DFT results

bare (100) face of TiN, reaction Y(MeCp)3 → Y(MeCp)2* + MeCp* (Y(MeCp)3 = tris(methylcyclopentadienyl)yttrium) at a full inhibitor layer of aniline (bound by aniline → C6H6N* + ½ H2; 4.5 per nm²), lateral cell area 1.78 nm², under 10 Pa of gas | transition-state theory on optB88-vdW//r2SCAN+rVV10 (remark: not checked against measurements; a surface atom is drawn up, over an unknown barrier; from a constrained structure, not a true saddle; its electronic state is in doubt; the final products' energy is unknown; with estimated vibrations) | log₁₀ of the net reaction rate per surface site (s⁻¹) at 150 °C, side reactions ignored -57.9 | log₁₀ of the net reaction rate per surface site (s⁻¹) at 250 °C, side reactions ignored -47.3 | log₁₀ of the net reaction rate per surface site (s⁻¹) at 350 °C, side reactions ignored -40.1
clean W(110), reaction Hf(NMe2)4 → Hf(NMe2)3* + NMe2* (Hf(NMe2)4 = tetrakis(dimethylamido)hafnium) at a full inhibitor layer of 1-octanethiol (bound by OctSH → C8H17S* + ½ H2; 6.1 per nm²), less one molecule per cell,, lateral cell area: 1.48 nm² | rev-vdW-DF2//r2SCAN+rVV10 (remark: not checked against measurements; from a constrained structure, not a true saddle; the inhibitors move aside, over an unknown barrier) | TS energy relative to separated reactants 6.86 eV | ΔE‡ (from the adsorbed state) 7.38 eV | transition-state energy difference between the inhibited and uninhibited surfaces (inhibited − uninhibited, each at its best site) 9.86 eV
amorphous SiO$_{2}$ with 4.1 OH/nm², reaction O-[C3H9Si]* + GaMe3 → O-GaMe2* + [C3H9Si]Me (GaMe3 = trimethylgallium) at a full inhibitor layer of (dimethylamino)trimethylsilane (bound by SiMe3(NMe2) + H* → SiC3H9* + C2H7N; 2.8 per nm²), less one molecule per cell,, lateral cell area: 1.45 nm² | r2SCAN+rVV10 (remark: not checked against measurements; one patch of a glass that a learned potential made; the slab has a lower form) | TS energy relative to separated reactants 1.53 eV | ΔE‡ (from the adsorbed state) 2.18 eV
bare Cu(111), reaction [C7H5O2]* + HfCl4 → Cl* + [C7H5O2]HfCl3* at a full inhibitor layer of benzoic acid (bound by PhCOOH → C7H5O2* + ½ H2; 5.4 per nm²), 1.48 nm² cell | rev-vdW-DF2//r2SCAN+rVV10 (remark: not checked against measurements; a chelated product may be lower; includes a rearrangement of the surface) | E(adsorbed products) − E(separated reactants) -0.41 eV
amorphous HfO$_{2}$ with 6.7 OH/nm², (cyclopentadienyl)tris(dimethylamido)hafnium adsorbed on a full inhibitor layer of 1-octanethiol (bound by OctSH + OH* → C8H17S* + H2O; 4.2 per nm²), lateral cell area: 1.19 nm² | transition-state theory on optB88-vdW//r2SCAN+rVV10 (remark: not checked against measurements; one patch of a glass that a learned potential made; with estimated vibrations) | 150 °C rate constant for desorption as the intact molecule, as log10(k/s⁻¹) 8.7 | 250 °C rate constant for desorption as the intact molecule, as log10(k/s⁻¹) 10.7 | 350 °C rate constant for desorption as the intact molecule, as log10(k/s⁻¹) 12.1
clean Ru(0001), reaction Hf(NMe2)4 → C8H23HfN4* + H* (by C-H scission; Hf(NMe2)4 = tetrakis(dimethylamido)hafnium) at a full inhibitor layer of 1,3-diisopropylimidazol-2-ylidene (bound by IiPr → C9H15N2* + ½ H2; 1.9 per nm²), less one molecule per cell,, lateral cell area 1.57 nm², under 10 Pa of gas | transition-state theory on r2SCAN+rVV10 (remark: not checked against measurements; from a constrained structure, not a true saddle; the top may be a constrained point on the way into the layer; with estimated vibrations) | Arrhenius activation energy of the reaction from the adsorbed state at 250 °C 0.15 eV | log10(A / s⁻¹) for the reaction from the adsorbed state at 250 °C 9.0 | log10(k/s⁻¹) from the adsorbed state at 250 °C 7.5 | log10 of the backward rate constant (s⁻¹) at 250 °C -0.5 | log10 of the reaction probability per surface collision at 250 °C -0.9
bare Co(0001), MoCl5 adsorbed on a full inhibitor layer of butanal (bound by butanal → C4H7O* + ½ H2; 6.1 per nm²), less one molecule per cell,, 1.47 nm² cell | r2SCAN+rVV10 (remark: not checked against measurements; it binds more strongly between the inhibitors; the adsorbed precursor is ionized, so this holds only at about one per cell; the inhibitors move aside, over an unknown barrier; the reference layer relaxed to a lower form) | adsorption energy for molecular (undissociated) adsorption, negative if favorable -1.34 eV